crystal & symmetry & method & remark & result \\
\hline
TiAu2Cu & P4mm & MS-PBEl & - & theoretical band-gap energy 0.00 eV \\
Rb2HgF6 & Fm-3m & r2SCAN & without LO-TO splitting & highest optical phonon frequency at Γ 469 cm-1 \\